DFT results

Calculations on As4 Ca3 P2 Sr3 (#189) with r2SCAN meta-GGA yield a calculated density of 3.697 g/cm3, an average nearest-neighbor distance of 2.739 Å, a lattice parameter along the a axis of 7.983 Å, a unit cell dimension c of 6.060 Å, a mean interatomic distance between calcium and its 6 nearest neighbouring atoms of 3.052 Å and a mean interatomic distance between strontium and its 6 nearest neighbouring atoms of 3.112 Å.
With r2SCAN meta-GGA, we obtain for N1 W1 Zr1 (#157) a calculated density of 11.64 g/cm3, an average nearest-neighbor distance of 2.142 Å, a lattice parameter along the a axis of 5.316 Å, a unit cell dimension c of 5.054 Å and a mean bond length between the Zr site and its 3 nearest neighbours of 2.263 Å.
Calculations on Ge3 Pb1 (#12) with r2SCAN meta-GGA yield a calculated density of 6.497 g/cm3, an average nearest-neighbor distance of 2.532 Å, a lattice parameter along the a axis of 14.12 Å, a b-axis lattice constant of 4.237 Å, a unit cell dimension c of 7.366 Å and an angle between the a and c axes of the conventional cell of 99.47 °.
With r2SCAN meta-GGA, we obtain for In1 Na2 S3 Sc1 Se1 (#6) a calculated density of 3.706 g/cm3, an average nearest-neighbor distance of 2.689 Å, a lattice parameter along the a axis of 6.657 Å, a b-axis lattice constant of 3.830 Å, a unit cell dimension c of 7.064 Å and an angle between the a and c axes of the conventional cell of 108.6 °.
With r2SCAN meta-GGA, we obtain for Ca2SiGe3O10 (P-1) a calculated density of 4.610 g/cm3, an average nearest-neighbor distance of 1.820 Å, a lattice parameter along the a axis of 5.381 Å, a b-axis lattice constant of 5.447 Å, a unit cell dimension c of 6.775 Å and a mean interatomic distance between germanium and its 4 nearest neighbouring atoms of 1.789 Å.
With r2SCAN meta-GGA, we obtain for Hg2Zn3S2Te3 (R3m) a calculated density of 6.325 g/cm3, an average nearest-neighbor distance of 2.506 Å, a lattice parameter along the a axis of 4.259 Å and a mean bond length between the Hg site and its 4 nearest neighbours of 2.716 Å.
With HSE06 hybrid DFT, we obtain for In1 N7 Sc6 (#71) a calculated density of 4.986 g/cm3, an average nearest-neighbor distance of 2.233 Å, a lattice parameter along the a axis of 3.194 Å, a b-axis lattice constant of 4.513 Å, a unit cell dimension c of 22.30 Å and a mean bond length between the In site and its 6 nearest neighbours of 2.295 Å.
Calculations on Al2 As1 In2 N3 (#35) with r2SCAN meta-GGA yield a calculated density of 5.396 g/cm3, an average nearest-neighbor distance of 2.057 Å, a lattice parameter along the a axis of 6.836 Å, a b-axis lattice constant of 7.180 Å, a unit cell dimension c of 5.022 Å and a mean bond length between the In site and its 4 nearest neighbours of 2.293 Å.
Calculations on C7 Pb1 Si6 (#160) with r2SCAN meta-GGA yield a calculated density of 4.811 g/cm3, an average nearest-neighbor distance of 1.898 Å, a lattice parameter along the a axis of 3.164 Å, a unit cell dimension c of 54.93 Å and a mean bond length between the Pb site and its 4 nearest neighbours of 2.164 Å.
With DFT (PBEsol), we obtain for Ga1 In1 Sb2 Te6 (#44) a calculated density of 6.752 g/cm3, an average nearest-neighbor distance of 2.995 Å, a lattice parameter along the a axis of 4.285 Å, a b-axis lattice constant of 6.132 Å, a unit cell dimension c of 22.34 Å and a mean bond length between the Ga site and its 6 nearest neighbours of 2.990 Å.
In the lab, Cs2PtBr6 (Fm-3m) shows a = 10.63 Å (K2PtCl6 type, cubic, X-ray powder diffraction). Calculations on vacancy-ordered double perovskite Cs2PtBr6 (Fm-3m) with r2SCAN meta-GGA yield a calculated density of 4.962 g/cm3, an average nearest-neighbor distance of 2.790 Å, a lattice parameter along the a axis of 10.80 Å and a mean bond length between the Pt site and its 6 nearest neighbours of 2.495 Å.
Calculations on Cd1 Mg2 S5 Zn2 (#8) with r2SCAN meta-GGA yield a calculated density of 3.433 g/cm3, an average nearest-neighbor distance of 2.386 Å, a lattice parameter along the a axis of 20.63 Å, a b-axis lattice constant of 3.944 Å, a unit cell dimension c of 5.584 Å and an angle between the a and c axes of the conventional cell of 105.7 °.
Calculations on Be1 Mg3 Te4 (#215) with r2SCAN meta-GGA yield a calculated density of 3.998 g/cm3, an average nearest-neighbor distance of 2.612 Å, a lattice parameter along the a axis of 6.266 Å, a mean interatomic distance between beryllium and its 4 nearest neighbouring atoms of 2.505 Å and a mean interatomic distance between magnesium and its 4 nearest neighbouring atoms of 2.790 Å.
With r2SCAN meta-GGA, we obtain for Al1 Cu1 Nb1 Ni1 (#216) a calculated density of 7.439 g/cm3, an average nearest-neighbor distance of 2.599 Å, a lattice parameter along the a axis of 6.002 Å and a mean bond length between the Ni site and its 8 nearest neighbours of 2.599 Å.
Calculations on Bi1 La1 O2 S1 (#107) with r2SCAN meta-GGA yield a calculated density of 7.297 g/cm3, an average nearest-neighbor distance of 2.455 Å, a lattice parameter along the a axis of 3.902 Å, a unit cell dimension c of 12.31 Å and a mean bond length between the S site and its 22 nearest neighbours of 3.634 Å.
With DFT (PBEsol), we obtain for Ca1 Ru2 S6 (#162) a calculated density of 4.529 g/cm3, an average nearest-neighbor distance of 2.370 Å, a lattice parameter along the a axis of 6.422 Å, a unit cell dimension c of 4.461 Å and a mean interatomic distance between sulfur and its 2 nearest neighbouring atoms of 2.334 Å.